Calculated properties

Cd5MgS2Te4 (P3m1); Hartree-Fock; calculated smallest direct gap: 6.784 eV
alpha-tetrathiafulvalene (C6H4S4) (P21/c), biaxial ε∥ = +0.5%, (001) plane; PET-OMAD-S+D3(BJ) (machine-learned potential); energy relative to the unstrained cell: 0.055 meV/atom; mean in-plane stress, positive in tension: 0.140 GPa
NaSrTiNbO6 (F-43m); BEEF-vdW; energy of formation: -2.88 eV per atom
ordered RbTa0.25Nb0.75N2 (P-4); r2SCAN; mean electron mass: 0.58 electron masses
Ni2Fe3Mo5 (Cm), under an applied pressure of 10 GPa; r²SCAN+rVV10; density of states within about 0.2 eV of the Fermi level: 0.834 states/eV per atom; spin polarisation near the Fermi level: -16.35 %; largest spin moment on one atom: 2.730 μB
Li3Mg (Pm-3m), constrained to the MgGa3 lattice; PBEsol (remark: without LO-TO splitting); top optical phonon: 397 cm⁻¹
VMo2Se2Te4 (P3m1), biaxial ε∥ = -1%, (0001) plane; rev-vdW-DF2; net moment: 0.09 μB per atom
VMn2Si (P4/mmm); CHGNet 0.3.0 (machine-learned potential) (remark: doubtful: it relaxed to a cell whose proportions differ from the given one's by over 8%); volume: 11.5 Å³ per atom
MgRbCsI4 (Cmcm); r²SCAN+rVV10 (remark: doubtful: it includes the strain energy of another functional's geometry); energy relative to the I4mm order: 0.549 meV/atom
MnInOSe (P4/nmm); PET-OMat-S (machine-learned potential); lowest optical phonon at the zone centre (negative if imaginary): -79.45 cm⁻¹
Au3Si (Pm-3m); MACE-MPA-0 (machine-learned potential); energy of formation: 0.19 eV per atom
Ru2BaSiP (I4mm); BLYP; density of states within about 0.2 eV of the Fermi level: 0.434 states/eV per atom
CdZn4Lu6Si (Cmmm); vdW-DF-cx; density of states within about 0.4 eV of the Fermi level: 0.651 states/eV per atom
Rh2ZnCoBi8 (I4/mmm); PET-OMat-S (machine-learned potential) (remark: without LO-TO splitting); top optical phonon: 130 cm⁻¹
AuPtRh2Mg4 (R-3m), biaxial ε∥ = -0.5%, (0001) plane; PBEsol; density of states within about 0.2 eV of the Fermi level: 0.174 states/eV per atom; energy relative to the unstrained cell: 0.697 meV/atom; mean in-plane stress, positive in tension: -1.406 GPa
C36H30Se6 (P-1); LDA; calculated band gap: 1.21 eV